Crystal, Case, Method, Remark, Result
the bcc Ta(110) / Al-terminated θ-CuAl2(110) junction, "listed from the bottom up, matched at 10:4 surface cells, strained by up to 1.4%, each crystal's close-packed rows turned from the last one's by 3°", PBEsol, the same calculation in r2SCAN missed its lab check; an idealized interface; a lower structure may exist, "W_adh, CuAl₂ on Ta 3.21 J m⁻²"
the N-terminated rock-salt TaN(111) / C54 TiSi2(001) junction, "listed from the bottom up, matched at 7:3 surface cells, strained by up to 0.3%, each crystal's close-packed rows turned from the last one's by 18°, with a the shortest axis and c the longest", r2SCAN, this method missed its lab check; an idealized interface, work of adhesion W_ad of the TaN (lower)/TiSi₂ (upper) interface 1.40 J m⁻²
the bcc Mo(110) / C11b Re2Al(103) junction, "listed from the bottom up, matched at 6:2 surface cells, strained by up to 2.8%, close-packed rows parallel", r2SCAN, this method missed its lab check; an idealized interface; it has moments that may be an artifact, "W_adh, Re₂Al on Mo 5.94 J m⁻²"
C11b MoSi2(110) / 2 atomic planes of rock-salt TiN(001) / C11b MoSi2(110) junction, "bottom-to-top order, 6:12:6 commensurate interface supercell (surface cells per layer), max. strain 2.5%, layer-to-layer twist of close-packed rows 3°, then 3°", PBEsol, the same calculation in r2SCAN missed its lab check; an idealized interface, work of adhesion between the TiN and the upper MoSi₂ 1.55 J m⁻²
Cu(111) (A1)/RuSi(110) (CsCl prototype) heterojunction, "bottom-up sequence, lattice matching 20:9 (surface cells), largest strain 1.1%, in-plane rotation of close-packed rows 14° per successive crystal", PBEsol, the same calculation in r2SCAN missed its lab check; an idealized interface, "W_adh, RuSi on Cu 2.82 J m⁻²"
Si-terminated fluorite NiSi2(111) / 7 atomic planes of Ti-terminated rock-salt TiN(111) / Si-terminated fluorite NiSi2(111) junction, "bottom-up layer order, 7:12:7 surface meshes in the common cell, largest strain 1.9%, in-plane misorientation of close-packed rows 11° between layers 1 and 2 and 11° between layers 2 and 3, twinned electrodes", PBEsol, the same calculation in r2SCAN missed its lab check; an idealized interface, work of adhesion between the TiN and the upper NiSi₂ 3.52 J m⁻²
interface between bcc W(110) and CsCl-structured RhAl(110), "bottom-up sequence, lattice matching 11:6 (surface cells), largest strain 0.9%, in-plane rotation of close-packed rows 9° per successive crystal", r2SCAN, this method missed its lab check; an idealized interface, "W_adh, RhAl on W 3.86 J m⁻²"
rock-salt TaC(001) / bcc Mo(110) junction, "bottom-up sequence, lattice matching 5:7 (surface cells), largest strain 0.6%, in-plane rotation of close-packed rows 9° per successive crystal", PBEsol, the same calculation in r2SCAN missed its lab check; an idealized interface, work of adhesion between TaC (bottom) and Mo (top) 3.52 J m⁻²
bcc Mo(110) / MnP-type NiSi(010) junction, "bottom-up sequence, lattice matching 12:3 (surface cells), largest strain 1%, in-plane rotation of close-packed rows 22° per successive crystal", RPBE, the same calculation in r2SCAN missed its lab check; an idealized interface, "W_adh, NiSi on Mo 3.33 J m⁻²"
coherent interface of C54 TiSi2(001) with O-terminated α-quartz SiO2(0001), "1:1 commensurate surface cells, twist angle 0.1°, in-plane strains of -2.9% and -3.4% in SiO₂, axes chosen so that a < b < c", PBEsol, "the same calculation in r2SCAN missed its lab check; an idealized interface; the partner is strained, as a thick film wouldn't be; the bare oxygen-rich face may have a lower form", interfacial adhesion energy 5.74 J m⁻²
W2N (fcc metal with ordered N in half of its octahedral holes)(001) / fcc Rh(111) junction, "bottom-up sequence, lattice matching 5:15 (surface cells), largest strain 1.5%, in-plane rotation of close-packed rows 4° per successive crystal", RPBE, the same calculation in r2SCAN missed its lab check; an idealized interface, work of adhesion between W₂N (bottom) and Rh (top) 3.40 J m⁻²
hcp Ru(0001) / R-3m CaSi2(11-20) junction, "bottom-up sequence, lattice matching 32:3 (surface cells), largest strain 1.1%, in-plane rotation of close-packed rows 16° per successive crystal", PBEsol, the same calculation in r2SCAN missed its lab check; an idealized interface; a lower structure may exist, "W_adh, CaSi₂ on Ru 3.37 J m⁻²"
C54 TiSi2(001) / CsCl-type IrAl(110) junction, "written from lowest layer to highest, supercell of 5:8 surface cells, strained by no more than 1.2%, each crystal's close-packed rows at 23° to those just beneath, a-axis shortest, c-axis longest", PBEsol, the same calculation in r2SCAN missed its lab check; an idealized interface, work of adhesion W_ad of the TiSi₂ (lower)/IrAl (upper) interface 3.11 J m⁻²
CsCl-type RuAl(110) / Si-terminated fluorite NiSi2(111) junction, "listed from the bottom up, strained by up to 1.4%, each crystal's close-packed rows turned from the last one's by 9°", RPBE, the same calculation in r2SCAN missed its lab check; an idealized interface, work of adhesion W_ad of the RuAl (lower)/NiSi₂ (upper) interface 2.55 J m⁻²
the coincidence interface of IrAl(110) with Ta-terminated WC-type TaN(0001), "matched at 9:16 surface cells, rotated by 5.9°, TaN strained by -0.4% and -4.2%", RPBE, "the same calculation in r2SCAN missed its lab check; an idealized interface; the partner is strained, as a thick film wouldn't be", interfacial adhesion energy 4.09 J m⁻²
hcp Ru(0001) / 4 atomic planes of fcc Rh(111) / hcp Ru(0001) junction, "bottom layer first, strain at most 0.4%, close-packed rows parallel", r2SCAN, this method missed its lab check; an idealized interface; it has moments that may be an artifact, adhesion energy of the Rh/upper Ru interface 5.12 J m⁻²
Mo(110) under a methylated silica monolayer that faces it with 4 hydroxyl groups per Si8O12 cell, a model of a low-k dielectric, r²SCAN+rVV10, not checked against measurements; an idealized interface, interfacial adhesion energy 0.417 J m⁻²
C11b MoSi2(110) / 4 atomic planes of bcc Mo(110) / C11b MoSi2(110) junction, "bottom-to-top order, 4:10:4 commensurate interface supercell (surface cells per layer), max. strain 0.9%, layer-to-layer twist of close-packed rows 4°, then 4°", RPBE, the same calculation in r2SCAN missed its lab check; an idealized interface, adhesion energy W_ad between the Mo film and the top MoSi₂ 3.75 J m⁻²
Ta-terminated rock-salt TaN(111) / L12 Al3Sc(111) junction, "bottom-up sequence, lattice matching 13:4 (surface cells), largest strain 1.6%, in-plane rotation of close-packed rows 14° per successive crystal", r2SCAN, this method missed its lab check; an idealized interface, work of adhesion W_ad of the TaN (lower)/Al₃Sc (upper) interface 3.52 J m⁻²
bcc Ta(110) / Si-terminated fluorite CoSi2(111) junction, "bottom-up sequence, lattice matching 8:5 (surface cells), largest strain 0.8%, in-plane rotation of close-packed rows 25° per successive crystal", r2SCAN, this method missed its lab check; an idealized interface, "W_adh, CoSi₂ on Ta 3.83 J m⁻²"
Ru(0001) under a methylated silica monolayer that faces it with 4 hydroxyl groups per Si8O12 cell, low-k model surface, r2SCAN, not checked against measurements; an idealized interface, interfacial adhesion energy 0.143 J m⁻²
coincidence interface of Mo(001) with TiN(001), "8:9 surface unit cells, twist angle 45°, in-plane strain in TiN of -0.7% and -0.7%", PBEsol, the same calculation in r2SCAN missed its lab check; an idealized interface; a lower structure may exist, "interfacial adhesion energy 2.49 J m⁻²; W_sep for adhesive failure, both faces keeping their interfacial atoms 2.60 J m⁻²"
the fcc Ir(111) / 2 atomic planes of bcc Ta(110) / fcc Ir(111) junction, "listed from the bottom up, matched at 6:5:6 surface cells, strained by up to 0.9%, each crystal's close-packed rows turned from the last one's by 19° then 19°, the two leads twinned", r2SCAN, this method missed its lab check; an idealized interface, adhesion energy of the Ta/upper Ir interface 5.83 J m⁻²
bcc Mo(110) / 3 atomic planes of N-terminated rock-salt TiN(111) / fcc Cu(111) junction, "bottom-to-top order, 10:9:12 commensurate interface supercell (surface cells per layer), max. strain 1.9%, layer-to-layer twist of close-packed rows 0°, then 29°", RPBE, the same calculation in r2SCAN missed its lab check; an idealized interface, work of adhesion of the interface between the lower Mo and the TiN layer 6.77 J m⁻²; W_adh (TiN/upper Cu) 1.16 J m⁻²